DFT results

cleavage of the Si–N bond of the silicon nitride cluster model SiF$_{3}$-NH$_{2}$ by H$_{3}$PO$_{4}$ in aqueous solution, 3 extra explicit H2O, [etchant] = 1 M, associative pathway | PBE0-D3(BJ)/SMD//B3LYP-D4 (remark: this method missed its lab check; no saddle was found, so a constrained structure stands in for it) | Gibbs free energy change at 25 °C from the separated reactants to transition state 1 (Si-O bond-forming step): 27.2 kJ/mol
aqueous Si-Ge oxidation by CH3CO3H (SiGe cluster model: SiH$_{2}$F-GeH$_{3}$), stepwise oxidative pathway, 1 M etchant, 3 added explicit waters | ωB97M-V/SMD//B3LYP-D4 (remark: this method missed its lab check; in ωB97M-V/SMD it lies below a neighboring minimum, so is no barrier from that side) | free energy of TS1 (Si–O formation with H transfer) relative to the isolated reactants at 25 °C: 35.0 kJ/mol
the aqueous oxidation of the Ga-As bond of GaCl2(H2O)-AsH2 (a cluster model of GaAs) by H2O2, 3 further explicit waters, etchant at 1 mol/L, multistep oxidation | ωB97M-V/SMD//B3LYP-D4 (remark: this method missed its lab check; probably too high, as this functional overestimates saddles with a long O-O bond; includes the metal's uptake of water; the metal may hold too few waters) | Gibbs energy of the first transition state relative to the separated reactants (As-O forms, O-O breaks and 3 H transfers, 25 °C): 106.3 kJ/mol
Si–Br bond scission by HF$_{2}$⁻(aq) in the Si(SiH$_{3}$)$_{3}$–Br cluster representing a halogen-etched Si surface, 3 extra explicit H2O, [etchant] = 1 M, associative pathway | DLPNO-CCSD(T)/CBS//B3LYP-D4 plus ωB97M-V/SMD solvation (remark: this method missed its lab check; no saddle was found, so a constrained structure stands in for it) | Gibbs free energy change at 25 °C from the separated reactants to transition state 1 (Si-F bond-forming step): 33.6 kJ/mol | relative free energy of TS2 at 25 °C (Si-Br cleavage, separated reactants taken as zero): 27.0 kJ/mol